## rutile iridium oxide(100) slab, 9.1-Å-thick slab
PBE results
average nearest-neighbor distance ⟨dNN⟩: 1.963 Å
slab thickness between the outermost nuclei: 8.774 Å
shortest nearest-neighbor distance: 1.952 Å

## orthorhombic C1 N1 Nb2(100) slab (Imm2), 4.5-Å-thick slab
r2SCAN results
N(E) within ~0.2 eV of EF: 0.701 states/eV per atom